Formula  Space group  Theory  ΔE_f [eV atom⁻¹]
Pb2HFBr2  No. 115  HSE06  -1.02